DFT results

HSE06 ΔSCF on r2SCAN+rVV10 geometries predicts that a surface Hf atom (bonded to 5 O, and to F of the adsorbate; 1.3 Å below the adsorbate-free surface's top heavy atom) beside reacted NF3 (split into NO (with O from the slab, on O) and 3 × F (on Hf)) on surface-hydroxylated m-HfO2(001) (7.6 OH_br/nm²) (adsorbed at an areal density of 0.95/nm²) (remark: its lab check passed, but had no case like this; its calibration, in a metal, may not carry over; other products may be lower; less sure for a transition metal in a compound) has a Hf 4f7/2 binding energy (referenced to the vacuum level of the adsorbate-free surface, calibrated to one measured line) of 21.42 eV.